formula & space group & case & theory & remark & result \\
\hline
GaEt3 adsorbed on Si(100)-(2×1), with one OH and one H on each dimer, and every OH on the same side of the row & - & undissociated, 0.85 molecules/nm² & r2SCAN+rVV10 & - & length of the shortest adsorbate-to-surface Ga-O bond 2.16 Å; largest Ga-C bond length change, adsorbed minus free molecule 0.028 Å \\
gaseous ZrCl2(NH2)2 & - & name: diamidodichlorozirconium & ωB97X-D3(BJ) & - & Hirshfeld charge on Zr 0.71 e; Hirshfeld (stockholder) charge of each Cl atom -0.23 e; stockholder (Hirshfeld) charge on each amido group -0.13 e \\
NH$_{3}$(ads) on CoAl(110), mixed Al–Co termination & - & surface cell area 0.91 nm² & harmonic free energies on rev-vdW-DF2 & not checked against measurements; rough, and ignores reactions & equilibrium coverage at 200 °C and 10 Pa NH$_{3}$ 0.0 per nm²; equilibrium coverage at 300 °C and 10 Pa NH$_{3}$ 0.0 per nm²; equilibrium coverage at 400 °C and 10 Pa NH$_{3}$ 0.0 per nm² \\
decomposition of adsorbed Al(CH$_{3}$CH(CH$_{2}$)CH$_{3}$)(CH$_{3}$) to adsorbed Al(CH$_{3}$) and CH$_{3}$CH(CH$_{2}$)CH$_{3}$ on aluminum-terminated Al$_{3}$Ti(110) & - & - & RPBE//rev-vdW-DF2 & no saddle, as the path falls straight to the products & activation energy along the proposed path, from the adsorbed reactant 0.12 eV \\
InGaZnO$_{4}$ (amorphous, quench rate = 270 K/ps) & - & O atom (bonded to 1 In, 2 Ga and 1 Zn at 1.81 to 2.35 Å), pristine structure from quench run 7 & LAK on r2SCAN geometries & such values missed their lab check; a learned potential made the glass & C_Q(¹⁷O) 2.13 MHz \\
O vacancy in the vicinity of the a-InGaZn$_{4}$O$_{7}$/a-Al$_{2}$O$_{3}$ interface & - & 1.4 Å into the amorphous InGaZn4O7 from interface 2, total charge 0, reaction: the O vacancy + H2 → 2 H on its cations & r²SCAN & one path at one site in one model; the reactants have a lower arrangement; not checked against measurements & formation energy of the initial state from the neutral site and gas-phase H$_{2}$ 0.89 eV \\
Si impurity at the Σ9 (221)[1$\bar{1}$0] symmetric tilt grain boundary in body-centered cubic Mo & - & areal solute density 1/0.89 nm⁻² & r²SCAN & this method missed its lab check & solute segregation energy to the lowest-energy site from a substitutional site in bulk Mo (negative if bound) -1.44 eV \\
gas-phase reaction TiEt4 + H2S → TiEt3(SH) + C2H6 & - & - & ωB97M(2)//PBE0-D3(BJ) & not checked against measurements; the barrier from the reactants' complex may be much higher & enthalpy of activation at 298 K (one step, relative to separated reactants) 28.1 kJ mol⁻¹ \\
gas-phase dissociative electron attachment e⁻ + ZnEt(OH) → ZnEt⁻ + OH & - & - & r2SCAN-D4//ωB97X-D3(BJ) & not checked against measurements & thermodynamic energy threshold E$_{thr}$ at 0 K 3.52 eV \\
gas-phase dissociative electron attachment e⁻ + MoO2Cl(NEtMe) → MoOCl(NEtMe) + O⁻ & - & - & PBE0-D3(BJ)//ωB97X-D3(BJ) & not checked against measurements; a ground state's spin is unsure & thermodynamic energy threshold E$_{thr}$ at 0 K 4.96 eV \\
4H-SiC & P6$_{3}$mc & hydrogen–carbon defect pair ($\mathrm{H_{i}}$–$\mathrm{C_{i}}$), 4H polytype, charge 0, spin 1/2, about Cs symmetry, nucleus: Si with 4 C at 1.81 to 1.89 Å, 2.59 Å from the atom with the most spin, mean of 2 alike & PBEsol on HSE06 geometries & - & site spin magnetisation (Voronoi-cell integration) 0.033 electrons \\
O2 adsorbed on Ir(111) & - & - & optB88-vdW//rev-vdW-DF2 & the same calculation in rev-vdW-DF2 missed its lab check & adsorption energy ΔE$_{ads}$ (exothermic negative) -1.61 eV; ΔE$_{f}$ [H$_{2}$O(g)/H$_{2}$(g) reference] 3.16 eV \\